Simulation summary

When the aqueous speciation reaction [Zr(OH)4(H2O)2] + Cl⁻ + H⁺ = [ZrCl(OH)3(H2O)2] + H2O is calculated with PBE0-D3(BJ)/SMD//B3LYP-D4 with no outer waters and a literature proton hydration energy (remark: not checked against measurements, and ωB97M-V/SMD's mean absolute error on binding constants is 8.1 log units), the log_10 K (25 °C) is 12.9.
When the aqueous reaction H2O + H6N2O2Si2 (SMILES O[Si]1(O)N[SiH2]N1) → Si(OH)3(NHSiH2NH2) (undissociated solutes at 1 mol L⁻¹ in pure water, no explicit solvent molecules) is calculated with ωB97M-V/SMD//B3LYP-D4 (remark: checked against only a few measurements), the ΔG of reaction (25 °C) is -90.6 kJ mol⁻¹ and the Δ_rE (electronic) is -129.6 kJ mol⁻¹.
We ran HSE06 ΔSCF on r²SCAN geometries on a Zn atom (neighbours O at 1.89 and 1.98 Å; H at 1.69 and 1.73 Å; nearest metal Zn at 2.95 Å; 1.69 Å from the defect) at an O vacancy holding two H (charge 0; as two H on metals; the missing O was bonded to 1 Ga and 2 Zn; nearest metals Zn at 1.7 Å, Ga at 2.2 Å, Zn at 2.6 Å, Zn at 3.3 Å and Ga at 3.7 Å) in InGaZnO4 (amorphous, low density, 5.53 g/cm³) (remark: not checked against measurements; a learned potential made the glass; includes a lasting rearrangement of the glass) and found that its Zn 2p core-level shift (CLS) from the mean Zn binding energy in the pristine film is 0.08 eV.
When one Xe atom in porous organosilicate glass (SiCOH) with two methyl groups to three Si (modelled as Si27C18O45H54) (at one cell's bottleneck, centred 2.39 Å from the nearest atom of the undisturbed glass, closest contact Xe to H 3.01 Å) is calculated with r²SCAN+rVV10 (remark: the glass is a bond-switching model; the gas only turns or shifts at the saddle; one of the path's saddles is unconfirmed, so the barrier may be too low; the top is approximate, as no saddle converged), the jump distance is 0.2 angstrom, the largest shift in position of a glass atom from before to after the hop is 0.6 angstrom, the migration energy E_m for that individual jump from its shallower side, computed with coarser settings is 0.20 eV and the diffusion barrier of that individual hop from its more stable site, with coarser settings is 0.21 eV.